Computed values

crystal	space group	case	method	result
scheelite-type cesium pertechnetate	#88	(001)-oriented surface, 13.9 Å film	GGA-PBEsol	surface energy σ 0.11 J/m^2
Na3LiI4	#65	neutral vacancy on the sodium sublattice (VNa) (site 1 of 2), 32-atom cell	r²SCAN	average outward breathing displacement of the defect's nearest neighbours 0.096 Å; maximum host-atom displacement 0.166 Å